Computed values

- amorphous InGaZnO4 (cooled at 270 K/ps), In atom (neighbours O at 2.01, 2.11, 2.15, 2.19 and 2.37 Å; nearest metal Ga at 3.00 Å; 2.38 Å from the defect) at an O vacancy (charge +2; the missing O was bonded to 1 In, 1 Ga and 2 Zn; nearest metals Ga at 2.2 Å, In at 2.4 Å, Zn at 2.7 Å, Zn at 2.9 Å and Ga at 3.3 Å): LAK on r2SCAN geometries (remark: such values missed their lab check, which had only other elements; a learned potential made the glass; the sign means little, as η is near 1) C_Q(¹¹⁵In) 363 MHz, EFG asymmetry parameter η 0.99
- missing O atom with 2 F atoms added, near the boundary of amorphous SiO2 on amorphous InGaZnO4, depth in a-InGaZnO4 = 0.8 Å, relative to interface 1: r2SCAN meta-GGA (remark: one site in one model; a lower structure may be missing; not checked against measurements) binding energy of 2 F atoms relative to separate interstitials 3.8 Å into amorphous SiO2 (positive if bound), Fermi level in the middle of the amorphous InGaZnO4 band gap 3.67 eV, binding energy of 2 F atoms relative to separate interstitials 3.8 Å into amorphous SiO2 (positive if bound), Fermi level at the amorphous InGaZnO4 conduction-band edge 3.67 eV
- first intermediate in the aqueous cleavage of the Sn-O bond of Sn(OH)3-OSn(OH)2CH3 (a cluster model of a tin-oxo resist) by HF, 3 further explicit waters, etchant at 1 mol/L, a path on which the metal first binds the new group; at this point: with the bond whole and a new group other than water on the metal: ωB97M-V/SMD//B3LYP-D4 bond order (Wiberg) of the Sn–O linkage to the departing fragment 0.57, IAO partial charge of the central Sn 1.96 e, IAO atomic charge on the departing O atom -1.05 e, WBI(Sn–F, new bond) 0.44
- amorphous In-Ga-Zn oxide (In:Ga:Zn = 2:2:1), O atom (of a hydroxyl; neighbours In at 2.20 Å (which has 5 O), In at 2.32 Å (4 O), In at 2.33 Å (6 O); H at 1.021 Å; 1.02 Å from the defect) at interstitial H (charge -1; as a hydroxyl; nearest metals In at 2.5 Å, In at 2.7 Å, Ga at 2.8 Å, In at 2.8 Å and In at 2.9 Å): r2SCAN ΔSCF (remark: a learned potential made the glass; metals trap two of the electrons, and in HSE06 such forms are almost never as stable as charge +1; without the cell's charged background, about 0.2 eV higher per unit of positive charge) ΔEB(O 1s) with respect to the pristine-film O average 0.76 eV